ωB97M-V/SMD//B3LYP-D4 predicts that the aqueous cleavage of the Zn-O bond of Zn(OH)(H2O)2-OZn(OH)(H2O)2 (a cluster model of an oxide of In, Ga, Zn or Sn, such as IGZO or ITO) by two HF (3 extra explicit H2O, [preassociated etchant] = 1 M, via initial coordination of the entering group to the metal) (remark: this method missed its lab check; includes the metal's uptake of water; the metal may hold too few waters; forms with a further bridge, which can be much lower, were left out) has a Gibbs energy of the product complex relative to the separated reactants (25 °C) of -59.2 kJ/mol.
ωB97M-V/SMD//B3LYP-D4 predicts that In–N bond cleavage in [In(OH)$_3$–NH$_2$]⁻ (a cluster model of InN in alkaline solution) by aqueous HF$_2$⁻ (explicit solvation by 3 further H2O, 1 mol dm⁻³ etchant, mechanism in which the metal first coordinates the new ligand) (remark: this method missed its lab check; continuum solvation is poor at so high a charge; includes the metal's uptake of water; the metal may hold too few waters) has a Gibbs energy of the product complex relative to the separated reactants (25 °C) of -58.8 kJ/mol.
r2SCAN-D4/SMD//B3LYP-D4 predicts that Si-Si cleavage by OH⁻(aq) in silicon modeled as the SiH$_3$-SiH$_3$ cluster (with 3 extra explicit water molecules and 1 M etchant, via an associative route) (remark: this method missed its lab check) has a Gibbs energy of the product complex relative to the separated reactants (25 °C) of -68.5 kJ/mol.
PBE0-D3(BJ)/SMD//B3LYP-D4 gives the aqueous cleavage of the Ge-O bond of GeF3-OSiH3 (a cluster model of SiGe's oxide) by HF2⁻ (3 further explicit waters, etchant at 1 mol/L, associative path) (remark: this method missed its lab check) a Gibbs energy of the product complex relative to the separated reactants (25 °C) of -78.0 kJ/mol.